First-principles data

HfTa3C4 (space group Pm-3m), P substituting for C (next to 2 Hf and 4 Ta), 1 in 16 by SevenNet-l3i5 (machine-learned potential) => ΔE_sub 1.02 eV
rutile SnO2 (space group P42/mnm), Si substituting for Sn, 1 in 8 by PBE (remark: doubtful) => ΔE_sub -1.87 eV
Hf2Mo2C3 (space group R3m), Nb substituting for Mo (3-fold site), 1 in 8 by MACE-MPA-0 (machine-learned potential) => ΔE_sub -0.31 eV
CsMn2P2 (space group I4/mmm), Ba substituting for Cs, 1 in 5 by PBE (remark: doubtful: it includes the strain energy of another functional's geometry) => ΔE_sub -0.81 eV
ZrTi2N3 (space group C2/m, monoclinic), Nb substitutional on Zr, 1 out of 5 by PET-OMAD-S (machine-learned potential) => ΔE_sub 1.21 eV
Zr4CdSnC2 (space group P-6m2, hexagonal), Bi substitutional on Sn, 1 out of 4 by PET-OMat-S (machine-learned potential) => ΔE_sub 0.61 eV
MnP-type palladium monosilicide (space group Pnma, orthorhombic), Zn substitutional on Si, 1 out of 16 by PBE => ΔE_sub -0.24 eV
Heusler VMn2Al (space group Fm-3m), Zn substituting for Al, 1 in 8 by PBEsol (remark: doubtful) => ΔE_sub 1.17 eV
NiCu2 (space group Fm-3m, cubic), Al substitutional on Ni, 1 out of 8 by PBE (remark: doubtful: it includes the strain energy of another functional's geometry) => ΔE_sub -0.85 eV
Hf2CN (space group R-3m), P substituting for C, 1 in 7 by PBEsol => ΔE_sub 1.49 eV
Mn2Pd3Ni3 (space group P-4m2, tetragonal), Ti substitutional on Mn (next to 4 Ni and 8 Pd), 1 out of 8 by MACE-MPA-0 (machine-learned potential) => ΔE_sub -1.61 eV
PtSTe (space group P3m1, trigonal), Bi substitutional on Te, 1 out of 9 by SCAN (remark: doubtful: it includes the strain energy of another functional's geometry) => ΔE_sub 0.12 eV
Hf3ZrC4 (space group Pmmm, orthorhombic), Na substitutional on Zr, 1 out of 4 by r2SCAN => ΔE_sub 7.09 eV
Mg2AlN2I (space group I-4m2, tetragonal), Co substitutional on Mg (4-fold site), 1 out of 10 by PBEsol => ΔE_sub 3.11 eV
PbSnSSe (space group Pmm2, orthorhombic), Bi substitutional on Se, 1 out of 8 by PET-OMat-S (machine-learned potential) => ΔE_sub 1.84 eV
In2Ga2AlSb5 (space group R3m, rhombohedral), Ge substitutional on Al, 1 out of 4 by r2SCAN => ΔE_sub 1.16 eV
MgB2TiO6 (space group R-3, rhombohedral), Sc substitutional on Ti, 1 out of 4 by PBEsol => ΔE_sub 1.29 eV
HfVO4 (space group Pmn2_1, orthorhombic), Bi substitutional on vanadium, 1 out of 4 by PBE => ΔE_sub 3.37 eV
Mg2Zn5O7 (space group R3m, rhombohedral), Ag substitutional on Zn (site 5 of 5), 1 out of 15 by PET-OMat-S (machine-learned potential) => ΔE_sub 3.61 eV
Si4Ge3Sn (space group P3m1, trigonal), Bi substitutional on Sn, 1 out of 4 by MACE-MPA-0 (machine-learned potential) => ΔE_sub 0.60 eV
WSSe (space group P-3m1, trigonal), Cl substitutional on S, 1 out of 8 by MACE-MPA-0 (machine-learned potential) (remark: doubtful: it includes the strain energy of another functional's geometry) => ΔE_sub 0.75 eV
In3BiAlSb3 (space group R3m), Zn substituting for Al, 1 in 4 by PBE => ΔE_sub 0.26 eV
Y2Sc3GaN6 (space group P3m1), Ba substituting for Y (site 2 of 2), 1 in 8 by r2SCAN (remark: doubtful: it includes the strain energy of another functional's geometry) => ΔE_sub 6.62 eV
andalusite (Al2SiO5), Sn substitutional on Al (6-fold site), 1 out of 8 by r2SCAN (remark: doubtful) => ΔE_sub 7.06 eV
FeNiB2 (space group Amm2, orthorhombic), Al substitutional on Ni, 1 out of 6 by PBEsol (remark: doubtful: it includes the strain energy of another functional's geometry) => ΔE_sub 1.09 eV
GaAlPAs (space group Pmm2, orthorhombic), Zn substitutional on Al, 1 out of 8 by SCAN (remark: doubtful: it includes the strain energy of another functional's geometry) => ΔE_sub 1.41 eV
SrNbO3 (space group C2/m, monoclinic), N substitutional on O (4-fold site), 1 out of 18 by SevenNet-0 (machine-learned potential) => ΔE_sub 2.42 eV
wurtzite BP (space group P63mc), Ga substituting for B, 1 in 18 by PET-OMat-S+D3(BJ) (machine-learned potential) => ΔE_sub 1.93 eV
Ta3AlC2 (space group P6_3/mmc, hexagonal), O substitutional on C, 1 out of 16 by r2SCAN (remark: doubtful: it includes the strain energy of another functional's geometry) => ΔE_sub -1.03 eV
Ge3SiC (space group R3m), Al substituting for Si (site 1 of 2), 1 in 8 by SevenNet-l3i5 (machine-learned potential) => ΔE_sub -0.12 eV
Cd2ZnTe3 (space group I-4m2), Cu substituting for Zn, 1 in 5 by PBE (remark: doubtful) => ΔE_sub 1.21 eV
OsAgS3 (space group R3c, rhombohedral), Ir substitutional on Os, 1 out of 6 by PET-OMAD-S (machine-learned potential) => ΔE_sub -0.37 eV